Simulation summary

With DFT-PBEsol, we obtain for CeCoSb2 (P4/nmm) (+1.6% biaxial strain in the (110) plane) an electronic density of states near the Fermi level (within about 0.2 eV) of 1.077 states/eV per atom, a DOS spin polarization near E_F of -14.94 %, a maximum atom-resolved spin moment of 1.023 Bohr magnetons, a total energy per atom referenced to zero strain of 5.667 meV/atom and an avg. in-plane stress (+ = tension) of 2.625 GPa. With HSEsol, we obtain for L12 TiPd3 (Pm-3m) an electronic density of states near the Fermi level (within about 0.2 eV) of 0.241 states/eV per atom and a mean Fermi speed of 4.490 10⁵ m/s. With r2SCAN-L, we obtain for Ti3Rh2In3 (P-62m) an electronic density of states near the Fermi level (within about 0.2 eV) of 0.574 states/eV per atom. Calculations on AlScPt2Ga2 (P-3m1) with r2SCAN-L yield an electronic density of states near the Fermi level (within about 0.2 eV) of 0.414 states/eV per atom. Calculations on YRh3Si2 (P6/mmm) with AM05 yield an electronic density of states near the Fermi level (within about 0.2 eV) of 0.285 states/eV per atom. Calculations on Pd4Ag5 (C2/m) (+0.75% biaxial strain in the (001) plane) with DFT (LDA) yield an electronic density of states near the Fermi level (within about 0.2 eV) of 0.363 states/eV per atom. With DFT-HSE06, we obtain for Pd8Te (I4/mmm) (+2.25% uniaxial strain along [110]) an electronic density of states near the Fermi level (within about 0.2 eV) of 0.569 states/eV per atom. Calculations on Ta3WS6 (R3) with r2SCAN+rVV10 yield an electronic density of states near the Fermi level (within about 0.2 eV) of 0.549 states/eV per atom. Calculations on AgAu (Pmma) with r2SCAN-L yield an electronic density of states near the Fermi level (within about 0.2 eV) of 0.303 states/eV per atom and a mean Fermi speed of 11.10 10⁵ m/s. Calculations on Ag5Pd3Al (Imm2) (-1.2% biaxial strain in the (010) plane) with DFT-r2SCAN yield an electronic density of states near the Fermi level (within about 0.2 eV) of 0.270 states/eV per atom, a total energy per atom referenced to zero strain of 2.312 meV/atom and an avg. in-plane stress (+ = tension) of -1.831 GPa. Calculations on UGeSe (I4/mmm) (+1.5% uniaxial strain along [001], other dimensions held) with PBEsol+SOC (remark: doubtful) yield an electronic density of states near the Fermi level (within about 0.2 eV) of 1.470 states/eV per atom, a maximum atom-resolved spin moment of 1.318 Bohr magnetons and a magnitude of the largest atomic orbital magnetic moment of 1.848 Bohr magnetons. In experiments on unstrained UGeSe (UGeTe type, I4/mmm), the ordered moment is 0.3 μB (for U). With DFT-PBEsol, we obtain for TiWMn4 (F-43m) an electronic density of states near the Fermi level (within about 0.2 eV) of 1.574 states/eV per atom. Calculations on FeTaTe3 (P21/m) (spins ferromagnetic) with DFT (LDA) yield an electronic density of states near the Fermi level (within about 0.2 eV) of 0.549 states/eV per atom, a DOS spin polarization near E_F of 11.94 % and a maximum atom-resolved spin moment of 1.865 Bohr magnetons. Calculations on U2Nb (P6/mmm) with WC yield an electronic density of states near the Fermi level (within about 0.2 eV) of 1.611 states/eV per atom and a mean Fermi speed of 2.257 10⁵ m/s. With r2SCAN+SOC, we obtain for Zr4TaC5 (I4/m) an electronic density of states near the Fermi level (within about 0.2 eV) of 0.181 states/eV per atom. Calculations on full-Heusler YPd2Sb with rSCAN yield an electronic density of states near the Fermi level (within about 0.2 eV) of 0.262 states/eV per atom and a mean Fermi speed of 5.880 10⁵ m/s.